Simulation summary

| Compound | Symmetry | Case | Functional | Remark | Formation energy [eV per atom] | observed |
|---|---|---|---|---|---|---|
| Ti$_{4}$PbC$_{2}$Se | P$\bar{6}$m2 | - | r2SCAN meta-GGA | - | -0.98 | - |
| ZrTiV$_{3}$Pt | R3m | - | HSE06 hybrid DFT | - | -0.44 | - |
| C$_{10}$H$_{10}$Cl$_{2}$ZnN$_{6}$O$_{2}$ | P$\bar{1}$ | - | DFT-LDA | doubtful: it includes the strain energy of another functional's geometry | -0.42 | - |
| PbCu2O3 | Pmmn | - | DFT-LDA | doubtful: it includes the strain energy of another functional's geometry | -0.87 | - |
| Mo3Pt4Co | Cmm2 | - | r2SCAN meta-GGA | - | -0.11 | - |
| HfZrAg | I4mm | - | DFT-LDA | - | -0.15 | - |
| Ga$_{2}$TiO$_{5}$ | Cmcm | - | r2SCAN meta-GGA | - | -2.54 | - |
| ZrTiN2H2 | P4mm | - | MACE-MPA-0 (machine-learned potential) | - | -0.86 | - |
| SrSnOSe$_{2}$ | P2$_{1}$2$_{1}$2$_{1}$ | - | HSE06 hybrid DFT | doubtful: it includes the strain energy of another functional's geometry | -1.48 | - |
| Au2CdGeSe3Te | Cm | - | PET-MAD-S 1.6 (machine-learned potential) | - | -0.21 | - |
| ZnInPTe | R3m | - | AM05 | doubtful: it includes the strain energy of another functional's geometry | -0.31 | - |
| PbBeZnSe3 | P3m1 | - | HSE06 hybrid DFT | - | -0.61 | - |
| AgBiS$_{2}$ | P4mm | - | MACE-MPA-0 (machine-learned potential) | - | -0.18 | AgBiS2 (phase not stated): formation enthalpy = -118.6 kJ/mol (298 K, EMF) |
| Ir$_{2}$CoNiAl$_{4}$ | P4mm | - | HSE06 hybrid DFT | - | -0.92 | - |
| NiZr$_{4}$N$_{5}$ | I4/m | - | PET-OMat-S (machine-learned potential) | - | -1.38 | - |
| YCrB$_{4}$ | Cmmm | - | DFT (PBEsol) | - | -0.71 | - |
| CoAu$_{5}$In$_{2}$Bi$_{2}$ | P3m1 | - | WC | doubtful: it includes the strain energy of another functional's geometry | 0.12 | - |
| PbSn$_{2}$ZnS$_{4}$ | P2/m | - | PET-OMat-S (machine-learned potential) | - | -0.40 | - |
| CsMoBr6 | R-3m | - | MACE-MPA-0 (machine-learned potential) | - | -1.02 | - |
| AuAlSnSe$_{4}$ | I$\bar{4}$ | - | MACE-MPA-0 (machine-learned potential) | - | -0.45 | - |
| TiTaNbCo | F$\bar{4}$3m | - | MACE-MPA-0 (machine-learned potential) | - | -0.09 | - |
| HfTaSTe$_{3}$ | P3m1 | - | rVV10 | - | -0.65 | - |
| Mn$_{3}$CoNi$_{4}$ | P4/mmm | - | SCAN | doubtful: it includes the strain energy of another functional's geometry | 0.03 | - |
| TiWGe | P4/nmm | - | vdW-DF2 | doubtful: it includes the strain energy of another functional's geometry | -0.03 | - |
| Sn2BiSbTe5 | P1 | P1 order with 33% unlike pairs | r2SCAN meta-GGA | - | -0.19 | - |
| C$_{36}$H$_{30}$Te$_{6}$ | P$\bar{1}$ | - | r²SCAN+D3(BJ) | - | 0.08 | - |
| K$_{2}$TaBiSe$_{6}$ | R3 | - | PET-OMat-S (machine-learned potential) | doubtful: the cells may differ in a second way, such as a distortion that only some of them made, so their differences needn't come from the stated change | -0.57 | - |
| Y$_{3}$As$_{2}$ | R$\bar{3}$m | - | r2SCAN meta-GGA | - | -1.38 | - |
| GeSc$_{2}$HfO$_{6}$ | P$\bar{6}$m2 | - | r2SCAN meta-GGA | - | -2.99 | - |
| HfV2C2 | Immm | - | r²SCAN+rVV10 | doubtful: it includes the strain energy of another functional's geometry | -0.80 | - |
| Mo$_{3}$Pd$_{2}$ | I4/mmm | - | HSE06 hybrid DFT | doubtful: it includes the strain energy of another functional's geometry | 0.08 | - |
| AuGaSeTe | P-6m2 | - | rev-vdW-DF2 | - | -0.06 | - |